| crystal | symmetry | system | functional | calculated gap between filled and empty levels [eV] |
|---|---|---|---|---|
| Zn6SeTe5 | P3m1 | Sb substituting for Te (site 4 of 5), 20% Sb | r²SCAN | 0.000 |